Compound  Symmetry  System  Theory  Remark  Result
PtO2F  No. 20  -  DFT (PBEsol)  without LO-TO splitting  ω_max(Γ) 969 cm⁻¹
RuPtAl2  No. 63  -  PET-MAD-S 1.6 (machine-learned potential)  -  cell volume per atom 13.7 Å3/atom
Zn2GeSiAs4  No. 121  -  hybrid DFT (HSE06)  -  theoretical E_g^dir 0.570 eV
TaCo  No. 129  -  PET-OMat-S (machine-learned potential)  -  cell volume per atom 14.4 Å3/atom
CaPb2Te3  No. 71  ε_[010] = +1%, uniaxial  DFT (r2SCAN)  -  lattice parameter a 4.587 Å; cell parameter along the b axis 6.558 Å; c lattice constant 13.80 Å; ρ 6.697 g/cm³; mean nearest-neighbour (NN) spacing 3.231 Å; shortest Ca–X distance (X in the first shell) 3.210 Å
BeSnPSb  No. 9  -  SCAN  doubtful: the gap is so narrow that the bands may be inverted  electron effective mass m* 0.30 m_e
CsSrH3  No. 221  ε_[001] = +2%, uniaxial  DFT (r2SCAN)  -  theoretical E_g^dir 3.267 eV
InGaTe2  P3m1  -  MACE-MPA-0+D3(BJ) (machine-learned potential)  -  cell volume per atom 32.0 Å3/atom
CrFe3  Pm-3m  -  MACE-MPA-0 (machine-learned potential)  -  bulk modulus 103 GPa
HfTa2Ge2  No. 127  ε_[110] = -2%, uniaxial  DFT (r2SCAN)  -  D(E) averaged from about 0.2 eV below to about 0.2 eV above E_F 0.222 states/eV per atom; E(ε) − E(0) 5.540 meV per atom; axial stress under uniaxial loading (tensile positive) -5.412 GPa
RuNiAg2Al6  No. 38  -  DFT (PBEsol)  -  D(E) averaged from about 0.2 eV below to about 0.2 eV above E_F 0.341 states/eV per atom
Sr2ZrPd3Sb4  No. 115  -  MACE-MPA-0 (machine-learned potential)  without LO-TO splitting  ω_max(Γ) 171 cm⁻¹